Task: estimate the r2SCAN+U result for LiVF4 [P2/c].
Answer: mean electron mass 12.00 electron masses